First-principles data

r2SCAN predicts that a neutral oxygen vacancy (V_O) (site 1 of 8) in ordered Cd0.125Zn0.875O (P3m1) (48-atom supercell) has a mean outward shift of the defect site's first shell of neighbours of -0.203 Å and a largest shift of a host atom of 0.322 Å.

LDA predicts that ordered TiBr1.5Cl0.5I (Pm) (remark: doubtful: it includes the strain energy of another functional's geometry) has a formation energy of -1.74 eV/atom.